crystal  case  method  remark  adiabatic ionization energy (AIE) [eV]
gaseous CoOF2  name: difluorooxocobalt  PBE0-D3(BJ)//ωB97X-D3(BJ)  not checked against measurements; lacks the spin-orbit correction  11.76